| Formula | Case | Method | Remark | Result |
|---|---|---|---|---|
| CHNH adsorbed on Ru(10-15) | - | rev-vdW-DF2 | this method missed its lab check | formation energy taking CH4(g), NH3(g) and H2(g) as reference states 0.27 eV |
| adsorbed C2 on Mo(110) | - | r2SCAN+rVV10//rev-vdW-DF2 | the same calculation in rev-vdW-DF2 missed its lab check | E_f (vs. CH4(g), H2(g)) 1.78 eV |
| O_i in a-InGaZnO4 (quench rate 270 K/ps) | at a site where it rests at charge 0 as a peroxide ion, with O bonded to In at 2.17 Å, In at 2.23 Å, In at 2.24 Å, and O bonded to Ga at 1.90 Å, In at 2.25 Å, Fermi level at the conduction band minimum, against ½O2 | HISS | a learned potential made the glass; not checked against measurements, and a related check on crystals missed; one site in one model | formation energy in charge state 0 0.77 eV; formation energy in charge state -2 -2.14 eV |